Simulation summary

Formula	Symmetry	System	Theory	Remark	Result
Pt$_4$ScCa$_2$Si$_3$	C222, No. 21	neutral vacant Si site (8-fold site), calculated in a cell of 30 atoms	DFT (PBEsol)	-	N(E) within ~0.4 eV of E$_F$ 0.568 states/eV per atom
Y8O5N	C222	-	DFT (r2SCAN)	-	N(E) within ~0.4 eV of E$_F$ 0.551 states/eV per atom; energy relative to the composition-weighted average of Y$_4$N$_3$ and Y$_4$O$_3$ in their I4/mmm forms -12.89 meV per atom
HfZrPd2Ge2	Cm	-	hybrid DFT (HSE06)	-	N(E) within ~0.4 eV of E$_F$ 0.207 states/eV per atom
NbZrHf$_2$S$_8$	Pm, No. 6	neutral interstitial S, calculated in a cell of 24 atoms	DFT (r2SCAN)	-	N(E) within ~0.4 eV of E$_F$ 0.142 states/eV per atom
Ge10Si5C	Pm	-	GFN1-xTB (tight binding)	-	N(E) within ~0.4 eV of E$_F$ 0.123 states/eV per atom
MnGa	R-3m	V substituting for Mn (site 1 of 3), 1 in 13	DFT (PBEsol)	doubtful	N(E) within ~0.4 eV of E$_F$ 0.826 states/eV per atom; spin polarization ratio near the Fermi energy 13.36 %; net magnetic moment of the simulation cell (spin only) 20.24 μB; maximum local spin moment 2.005 μB
D019 Ir$_3$W	P6$_3$/mmc, No. 194	-	WC	-	N(E) within ~0.4 eV of E$_F$ 0.574 states/eV per atom
AlZr$_3$CN	P$\bar{3}$m1, No. 164	-	DFT (PBEsol)	-	N(E) within ~0.4 eV of E$_F$ 0.384 states/eV per atom
TaMo$_2$VS$_8$	Imm2, No. 44	neutral Ta-on-Mo antisite, calculated in a cell of 24 atoms	r2SCAN+rVV10	-	N(E) within ~0.4 eV of E$_F$ 0.259 states/eV per atom; spin polarization ratio near the Fermi energy -17.46 %; net magnetic moment of the simulation cell (spin only) 3.867 μB; maximum local spin moment 1.251 μB
Pt$_4$Ni$_3$CoSe$_{16}$	P1, No. 1	-	SOGGA	-	N(E) within ~0.4 eV of E$_F$ 0.381 states/eV per atom
RhLa$_3$C$_4$	P$\bar{1}$, No. 2	-	DFT (PBEsol)	-	N(E) within ~0.4 eV of E$_F$ 0.340 states/eV per atom
L21 AlCo$_2$Mn	-	Cd-for-Al substitution, 1 out of 8	rMS-RPBEl	-	N(E) within ~0.4 eV of E$_F$ 0.764 states/eV per atom; spin polarization ratio near the Fermi energy 36.37 %; net magnetic moment of the simulation cell (spin only) 32.77 μB; maximum local spin moment 2.904 μB
CrMo$_2$W	P4/mmm, No. 123	Fe-for-Cr substitution, 1 out of 8	DFT (PBEsol)	-	N(E) within ~0.4 eV of E$_F$ 0.728 states/eV per atom; spin polarization ratio near the Fermi energy 4.05 %; net magnetic moment of the simulation cell (spin only) 2.804 μB; maximum local spin moment 2.184 μB
Rh3Cu	I4/mmm	-	vdW-DF3-opt1	-	N(E) within ~0.4 eV of E$_F$ 1.220 states/eV per atom
Si2Te3	P-31m	-	r2SCAN+rVV10	-	N(E) within ~0.4 eV of E$_F$ 0.294 states/eV per atom
Ga$_3$Sc$_5$	C2/m, No. 12	Lu-for-Sc substitution (site 3 of 4), 1 out of 20	DFT (PBEsol)	-	N(E) within ~0.4 eV of E$_F$ 0.970 states/eV per atom
ZnCuRhY$_3$Mg$_3$	P3, No. 143	-	DFT (PBEsol)	-	N(E) within ~0.4 eV of E$_F$ 0.779 states/eV per atom
Sn$_3$TaS$_6$Se$_2$	-	2D slab	r2SCAN+SOC	-	N(E) within ~0.4 eV of E$_F$ 0.165 states/eV per atom
Nb$_4$HfC$_3$	P6$_3$/mmc, No. 194	-	DFT (PBEsol)	-	N(E) within ~0.4 eV of E$_F$ 0.569 states/eV per atom
Pd4NiAlP	P4/mmm	neutral Ni vacancy, 28-atom cell	DFT (r2SCAN)	-	N(E) within ~0.4 eV of E$_F$ 0.267 states/eV per atom
Pt$_3$B	P222$_1$, No. 17	-	DFT (r2SCAN)	-	N(E) within ~0.4 eV of E$_F$ 0.436 states/eV per atom
Cr$_5$S$_8$	C2/m, No. 12	-	DFT (PBEsol)	not the ground state	N(E) within ~0.4 eV of E$_F$ 0.469 states/eV per atom; spin polarization ratio near the Fermi energy 40.23 %; maximum local spin moment 2.476 μB
Sc8SiAs3Te4	R-3m	neutral Si-on-Te antisite (site 2 of 2), 32-atom cell	r2SCAN+SOC	-	N(E) within ~0.4 eV of E$_F$ 0.327 states/eV per atom
Al$_2$CrHf$_3$C$_2$	P3m1, No. 156	Si-for-C substitution (next to 3 Cr and 3 Hf), 1 out of 8	DFT (PBEsol)	-	N(E) within ~0.4 eV of E$_F$ 0.475 states/eV per atom; spin polarization ratio near the Fermi energy 4.28 %; net magnetic moment of the simulation cell (spin only) 1.504 μB; maximum local spin moment 0.388 μB